Computed values

1. GaAl2As3 (space group P3m1), -0.8% uniaxial strain along [1-100]: PBEsol lattice constant a 3.992 Å, lattice constant c 9.841 Å, density 4.237 g/cm³, mean distance to the nearest neighbour 2.449 Å, shortest distance from As to its first shell of neighbours 2.449 Å, longest distance from As to its first shell of neighbours 2.462 Å
2. HfZr2TiO8 (space group Amm2), under 4 GPa pressure: PBE lattice constant a 3.547 Å, lattice constant b 7.077 Å, lattice constant c 10.41 Å, density 6.821 g/cm³, mean distance to the nearest neighbour 2.008 Å, shortest distance from Zr to its first shell of neighbours 2.017 Å
3. BaP2V2O8 (space group P-3): PBE+U lattice constant a 5.311 Å, lattice constant c 8.697 Å
4. cubic CsO4Cl (space group F-43m): PBE lattice constant a 8.082 Å, density 2.923 g/cm³, mean distance to the nearest neighbour 1.791 Å, shortest distance from Cl to its first shell of neighbours 1.467 Å, longest distance from Cl to its first shell of neighbours 1.467 Å; vs experiment: a = 7.97 Å (cubic KClO4 type, form stable above about 220 C); CsO4Cl (Pnma): density 3.33 g/cm³ (277 K)
5. Zr4Al3C6 (space group P63/mmc), +1% uniaxial strain along [11-20]: r2SCAN lattice constant a 3.351 Å, lattice constant c 32.98 Å, density 5.331 g/cm³, mean distance to the nearest neighbour 2.168 Å, shortest distance from Al to its first shell of neighbours 1.939 Å, longest distance from Al to its first shell of neighbours 2.061 Å
6. HfTi2NbN4 (space group Pmm2): PBE lattice constant a 3.081 Å, lattice constant b 4.390 Å, lattice constant c 6.196 Å, density 8.385 g/cm³, mean distance to the nearest neighbour 2.148 Å, shortest distance from Nb to its first shell of neighbours 2.184 Å
7. GeZrO4 (space group Cmmm), uniaxial [010] strain of +1%: PBEsol lattice constant a 6.543 Å, lattice constant b 6.745 Å, lattice constant c 3.054 Å, density 5.615 g/cm³, mean distance to the nearest neighbour 1.945 Å, shortest distance from Ge to its first shell of neighbours 1.894 Å
8. WMoS4 (space group P-3m1), biaxial ε_∥ = -3%, (0001) plane: PBE+D3(BJ) lattice constant a 3.056 Å, lattice constant c 24.45 Å, density 6.851 g/cm³, mean distance to the nearest neighbour 2.385 Å, shortest distance from S to its first shell of neighbours 2.380 Å, longest distance from S to its first shell of neighbours 2.390 Å
9. GaAlO3 (space group Cm), -2% biaxial strain in the (010) plane: PBE lattice constant a 11.94 Å, lattice constant b 3.046 Å, lattice constant c 5.677 Å, density 4.795 g/cm³, mean distance to the nearest neighbour 1.825 Å, shortest distance from O to its first shell of neighbours 1.772 Å
10. CdTeMoO6 (space group P-421m), biaxial ε_∥ = -1.2%, (001) plane: PBE+D3(BJ) lattice constant a 5.234 Å, lattice constant c 9.160 Å, density 5.717 g/cm³, mean distance to the nearest neighbour 1.876 Å, shortest distance from Te to its first shell of neighbours 1.917 Å, longest distance from Te to its first shell of neighbours 2.135 Å; vs experiment: unstrained CdTeMoO6 (tetragonal, P-421m): a = 5.284 Å, density 5.682 g/cm³ (calculated from X-ray cell)
11. KScHf2O6 (space group Amm2), under 5 GPa pressure: PBE lattice constant a 8.139 Å, lattice constant b 5.647 Å, lattice constant c 5.885 Å, density 6.594 g/cm³, mean distance to the nearest neighbour 2.084 Å, shortest distance from K to its first shell of neighbours 2.824 Å
12. silver subfluoride (Ag2F) (space group P-3m1): PBEsol lattice constant a 2.944 Å, lattice constant c 5.731 Å, density 9.063 g/cm³, mean distance to the nearest neighbour 2.451 Å; vs experiment: a = 3.01, c = 5.72 Å (CdI2 type (C6)), density 8.57 g/cm³